[HSE06 on r2SCAN geometries] silicon carbide (space group P63mc), Si-site Sn impurity at the basal 90° Shockley partial dislocation with C core, 4H polytype, Burgers vector 1/3⟨1-100⟩, line along ⟨11-20⟩, glide plane (0001), core structure: glide set, with the single-period reconstruction, one defect per 12.3 Å of line (remark: the same calculation in r2SCAN missed its lab check in Si; the clean core has a lower form, which was corrected for): segregation energy to the dislocation with EF at VBM + 0.51 eV, sign chosen so that positive means attraction = 0.89 eV, segregation energy to the dislocation with EF at VBM + 2.61 eV, sign chosen so that positive means attraction = 1.49 eV
[dielectric-dependent r2SCAN hybrid on r2SCAN geometries] silicon (space group Fd-3m), Re dopant on the Si lattice site at the positive (interstitial) Frank partial, Burgers vector 1/3⟨111⟩, line along ⟨110⟩, fault plane (111), core structure: 5/7 ring, with every atom fourfold, one defect per 15.4 Å of line (remark: the same calculation in r2SCAN missed its lab check): dislocation binding energy of the defect with charge -1, positive if attractive = 1.30 eV